Simulation summary

Task: estimate the r2SCAN result for an O atom (bonded to 2 In and 2 Zn at 2.05 to 2.22 Å) in amorphous In-Zn oxide (In:Zn = 5:1) (defect-free, quenched sample 4) (remark: such values missed their lab check; a learned potential made the glass).
Answer: ¹⁷O QCC (C_Q) 4.00 MHz and EFG tensor asymmetry 0.21

Task: estimate the HSE06 on r²SCAN geometries result for an O atom (bonded to 2 In and 2 Ga at 1.85 to 2.42 Å) in amorphous InGaZnO_x (In/Ga/Zn molar ratio 3/2/1) (sample 6, generated by quenching, no defect introduced) (remark: such values missed their lab check; a learned potential made the glass).
Answer: ¹⁷O QCC (C_Q) 3.94 MHz

Q: What does HSE06 on r²SCAN geometries give for an O atom (bonded to 2 In and 3 Zn; to 1 In and 3 Zn without the defect; 3.10 Å from the defect) at interstitial H (charge -1; as a hydroxyl; nearest metals Zn at 2.2 Å, Zn at 2.4 Å, Zn at 2.5 Å, Zn at 2.5 Å and Zn at 2.6 Å) in amorphous In-Zn mixed oxide with a molar In-to-Zn ratio of 1:3 (remark: such values missed their lab check; a learned potential made the glass; it may ionize in a larger cell; metals trap two of the electrons, and in HSE06 such forms are almost never as stable as charge +1)?
A: The ¹⁷O QCC (C_Q) is -2.56 MHz.

Q: What does HSE06 on r²SCAN geometries give for an O atom (bonded to 2 In and 1 Ga; 2.66 Å from the defect) at interstitial H (charge -1; as H on metal; nearest metals Ga at 1.6 Å, In at 2.5 Å, In at 2.8 Å, In at 3.0 Å and Ga at 3.2 Å) in amorphous In-Ga mixed oxide with a molar In-to-Ga ratio of 2:1 (remark: such values missed their lab check; a learned potential made the glass; usually not the lowest form at this charge)?
A: The ¹⁷O QCC (C_Q) is 6.30 MHz.

Task: estimate the LAK on r²SCAN geometries result for an O atom (bonded to 3 Ga; 2.54 Å from the defect) at an O vacancy holding one H (charge -1; as H on metal; the missing O was bonded to 3 Ga; nearest metals Ga at 1.5 Å, Ga at 1.8 Å, Ga at 2.2 Å, Ga at 3.3 Å and Ga at 3.4 Å) in amorphous form of Ga2O3 (remark: such values missed their lab check; a learned potential made the glass; metals trap two of the electrons).
Answer: ¹⁷O QCC (C_Q) 6.00 MHz

Q: What does HSE06 on r²SCAN geometries give for an O atom (bonded to 2 Ga and 1 Zn at 1.84 to 2.03 Å) in amorphous Ga-Zn mixed oxide with a molar Ga-to-Zn ratio of 5:1 (sample 7, generated by quenching, no defect introduced) (remark: such values missed their lab check; a learned potential made the glass)?
A: The ¹⁷O QCC (C_Q) is -5.66 MHz.

Q: What does HSE06 on r²SCAN geometries give for an O atom (bonded to 3 In; to 3 In and 1 Zn without the defect; 2.41 Å from the defect) at an O vacancy with one H 3.6 Å away (charge -1; as H on metal; the missing O was bonded to 1 In, 2 Ga and 1 Zn; the metals nearest to the vacant site are Ga at 1.3 Å, In at 1.7 Å, Zn at 2.7 Å, Ga at 3.1 Å and Zn at 3.3 Å) in amorphous InGaZnO_x (In/Ga/Zn molar ratio 2/1/3) (remark: such values missed their lab check; a learned potential made the glass; metals trap two of the electrons, and in HSE06 such forms are almost never as stable as charge +1; the sign means little, as η is near 1)?
A: The ¹⁷O QCC (C_Q) is 4.19 MHz.

Task: estimate the HSE06 on r²SCAN geometries result for an O atom (bonded to 2 In, 1 Ga and 1 Zn; 3.54 Å from the defect) at an O vacancy (charge +2; the missing O was bonded to 3 Ga; nearest metals Ga at 2.4 Å, Ga at 2.7 Å, Ga at 2.9 Å, Ga at 3.3 Å and Ga at 3.5 Å) in amorphous InGaZnO_x (In/Ga/Zn molar ratio 1/4/1) (remark: such values missed their lab check; a learned potential made the glass; the sign means little, as η is near 1).
Answer: ¹⁷O QCC (C_Q) -2.33 MHz

Q: What does LAK on r²SCAN geometries give for an O atom (of a hydroxyl; neighbours In at 2.20 Å (which has 5 O), In at 2.24 Å (6 O), In at 2.27 Å (6 O); H at 1.017 Å; 1.02 Å from the defect) at an O vacancy holding two H (charge +2; as one H on metal and a hydroxyl; the missing O was bonded to 4 In; nearest metals In at 2.2 Å, In at 2.2 Å, In at 2.2 Å, In at 2.7 Å and In at 3.8 Å) in amorphous In-Ga oxide (In:Ga = 3:1) (remark: such values missed their lab check; a learned potential made the glass; the sign means little, as η is near 1)?
A: The ¹⁷O QCC (C_Q) is -3.66 MHz and the EFG tensor asymmetry is 0.97.

Q: What does r2SCAN give for an O atom (neighbours Ga at 1.89 Å (which has 5 O), Ga at 1.91 Å (5 O), Zn at 2.09 Å (4 O), Zn at 2.32 Å (5 O); 3.71 Å from the defect) at an O vacancy (charge +2; the missing O was bonded to 1 Ga and 3 Zn; nearest metals Ga at 2.1 Å, Zn at 2.7 Å, Zn at 2.8 Å, Zn at 2.9 Å and Ga at 3.2 Å) in amorphous Ga-Zn mixed oxide with a molar Ga-to-Zn ratio of 1:1 (remark: such values missed their lab check; a learned potential made the glass; includes a lasting rearrangement of the glass; the sign means little, as η is near 1)?
A: The ¹⁷O QCC (C_Q) is 4.94 MHz and the EFG tensor asymmetry is 0.88.

Q: What does LAK on r²SCAN geometries give for an O atom (bonded to 2 Ga and 1 Zn; 3.17 Å from the defect) at an O vacancy (charge +2; the missing O was bonded to 3 Ga; nearest metals Ga at 1.7 Å, Ga at 1.9 Å, Ga at 2.5 Å, Ga at 3.3 Å and Zn at 3.3 Å) in amorphous Ga-Zn mixed oxide with a molar Ga-to-Zn ratio of 2:1 (remark: such values missed their lab check; a learned potential made the glass; includes a lasting rearrangement of the glass)?
A: The ¹⁷O QCC (C_Q) is 5.59 MHz.

Q: What does r2SCAN give for an O atom (bonded to 1 In and 2 Ga; 3.72 Å from the defect) at interstitial H (charge +1; as a hydroxyl; nearest metals Ga at 2.4 Å, Ga at 2.5 Å, Ga at 3.2 Å, Ga at 3.2 Å and In at 3.5 Å) in amorphous InGaZnO_x (In/Ga/Zn molar ratio 2/3/1) (remark: such values missed their lab check; a learned potential made the glass; includes a lasting rearrangement of the glass)?
A: The ¹⁷O QCC (C_Q) is 5.99 MHz and the EFG tensor asymmetry is 0.26.

Q: What does r2SCAN give for an O atom (bonded to 3 Ga; to 4 Ga without the defect; 1.79 Å from the defect) at an O vacancy with one H 2.9 Å away (charge -1; as H on metal; the missing O was bonded to 4 Ga; the metals nearest to the vacant site are Ga at 1.4 Å, Ga at 1.5 Å, Ga at 2.4 Å, Ga at 3.5 Å and Ga at 3.8 Å) in amorphous In-Ga mixed oxide with a molar In-to-Ga ratio of 1:5 (remark: such values missed their lab check; a learned potential made the glass; metals trap two of the electrons, and in HSE06 such forms are almost never as stable as charge +1)?
A: The ¹⁷O QCC (C_Q) is 4.63 MHz and the EFG tensor asymmetry is 0.22.

Task: estimate the HSE06 on r²SCAN geometries result for an O atom (bonded to 3 In and 1 Ga at 1.90 to 2.28 Å) in amorphous In-Ga mixed oxide with a molar In-to-Ga ratio of 1:2 (sample 7, generated by quenching, no defect introduced) (remark: such values missed their lab check; a learned potential made the glass).
Answer: ¹⁷O QCC (C_Q) 2.16 MHz

Task: estimate the HSE06 on r²SCAN geometries result for an O atom (bonded to 2 In and 1 Zn at 1.94 to 2.24 Å) in amorphous InGaZnO_x (In/Ga/Zn molar ratio 5/1/6) (sample 7, generated by quenching, no defect introduced) (remark: such values missed their lab check; a learned potential made the glass).
Answer: ¹⁷O QCC (C_Q) 3.30 MHz

Task: estimate the HSE06 on r²SCAN geometries result for an O atom (bonded to 4 Zn; 2.93 Å from the defect) at interstitial H (charge -1; as a hydroxyl; nearest metals Zn at 2.3 Å, Zn at 2.3 Å, Zn at 2.6 Å, In at 2.6 Å and In at 2.6 Å) in amorphous In-Zn mixed oxide with a molar In-to-Zn ratio of 1:5 (remark: such values missed their lab check; a learned potential made the glass; metals trap two of the electrons, and in HSE06 such forms are almost never as stable as charge +1; the sign means little, as η is near 1).
Answer: ¹⁷O QCC (C_Q) -2.07 MHz